Calculated properties

formula  case  method  remark  log10 of the Eyring rate per bond in s⁻¹ (80 °C, 1 mol/L of etchant)
reaction of the HF2⁻ ion with SiH(GeH3)F-H (a cluster model of SiGe) in water that breaks the Si-H bond  1 M etchant, 3 more waters treated explicitly, associative channel  r²SCAN-D4/SMD//B3LYP-D4  this method missed its lab check; the change with temperature is unreliable  5.2